Simulation summary

With PBEsol+SOC, we obtain for hexagonal Mo1 N2 Zr1 in No. 187 (remark: doubtful: it includes the strain energy of another functional's geometry) a formation energy of -1.0 eV/atom.
Calculations on trigonal Cl6 Pu1 Rb2 in No. 164 with DFT (PBEsol) yield a magnetic moment of 0.4 μB/atom.
Calculations on cubic Ag1 Cu7 in No. 225 (constrained to the Pd7Ag lattice) with r2SCAN meta-GGA yield a mean distance to the nearest neighbour of 2.780 Å and a mean distance from the Cu site to its 12 nearest neighbours of 2.780 Å.
With DFT-LDA, we obtain for CdTiN2 in I-42d (on the lattice of ZnTiN2) an electron effective mass of 0.47 m_e.
Calculations on orthorhombic La1 P4 Sc1 Y2 in No. 74 ((001)-plane biaxial strain: -0.75%) with DFT (PBEsol) yield an energy relative to the unstrained cell of 1.433 meV/atom and a mean in-plane stress, positive in tension of -1.334 GPa.
Calculations on orthorhombic Ca1 Co2 Si1 Y1 in No. 44 (constrained to the CaYCo2Ga lattice) with MACE-MPA-0 (machine-learned potential) yield a shear modulus (Hill average) of 31.87 GPa, a Young's modulus (Hill average) of 81.67 GPa, a Poisson's ratio (Hill average) of 0.281, a longitudinal speed of sound in a polycrystal of 4.635 km/s, a transverse speed of sound in a polycrystal of 2.557 km/s and an elastic Debye temperature of 319.4 K.
With PET-OMat-S (machine-learned potential), we obtain for tetragonal Ca1 Mo1 Zr2 in No. 123 a bulk modulus of 56 GPa.
Calculations on orthorhombic Au9 Cu1 Zn2 in No. 65 with DFT (PBEsol) yield a bulk modulus of 162 GPa.